First-principles data

Q: What does r2SCAN+rVV10 give for the zirconium disilicide (001) [Cmcm]/copper niobium sulfide (110) [P-43m] interface?
A: The shortest distance across is 2.18 Å and the interface dipole is -0.106 eV.

Q: What does r2SCAN+rVV10 give for P63/mmc La(0001) on P21/c La2SiO5(10-1)?
A: The shortest distance across is 2.42 Å and the interface dipole is 1.20 eV.

Task: estimate the r2SCAN+rVV10 result for Fm-3m Al(110) on Cmcm BaZnOS(011), fit 2.
Answer: shortest distance across 1.86 Å and interface dipole 1.90 eV

Q: What does r2SCAN+rVV10 give for Pm-3m PrCd(110) on P63/mmc CuScO2(11-20)?
A: The shortest distance across is 2.36 Å and the interface dipole is 1.01 eV.

Q: What does r2SCAN+rVV10 give for the aluminum (111) [Fm-3m]/tellurium (10-10) [P3121] interface, coincidence cell 2?
A: The shortest distance across is 2.60 Å and the interface dipole is -0.368 eV.

Task: estimate the r2SCAN+rVV10 result for the palladium (100) [Fm-3m]/Bi2TeO5 (100) [Aem2] interface.
Answer: shortest distance across 2.09 Å and interface dipole 0.667 eV

Q: What does r2SCAN+rVV10 give for the dinickel silicide (001) [Pnma]/HZO (001) [P21] [ferroelectric hafnia (100)] interface, coincidence cell 4?
A: The shortest distance across is 1.70 Å and the interface dipole is 0.781 eV.

Task: estimate the r2SCAN+rVV10 result for the hafnium trisulfide (001) [P21/m]/aluminum arsenate (10-12) [P3121] interface, coincidence cell 2.
Answer: shortest distance across 1.55 Å

Task: estimate the r2SCAN+rVV10 result for P63/mmc Zr2InN(10-10) on I-42d CuInS2(101).
Answer: shortest distance across 2.54 Å and interface dipole -1.42 eV

Q: What does r2SCAN+rVV10 give for the Cu2SnTe3 (010) [Imm2]/barium metasilicate (001) [P212121] interface?
A: The shortest distance across is 1.93 Å and the interface dipole is 1.47 eV.

Q: What does r2SCAN+rVV10 give for the YPd3 (100) [Pm-3m]/AgIn5Se8 (001) [P-42m] interface?
A: The shortest distance across is 2.44 Å and the interface dipole is -1.77 eV.

Q: What does r2SCAN+rVV10 give for the gold (111) [Fm-3m]/La2GeI2 (0001) [R-3m] interface?
A: The shortest distance across is 3.27 Å and the interface dipole is 0.658 eV.